Simulation summary

Task: estimate the LAK ΔSCF on r²SCAN geometries result for the mean line of the regular Ta atoms inside the electrode in a stack of metal-insulator-metal stack (amorphous HfO2, TaN(001) electrodes) (remark: one small model of the interface).
Answer: Ta 4f binding energy relative to gas-phase TaF5 (solid referenced to the Fermi level, gas to the vacuum level) -11.66 eV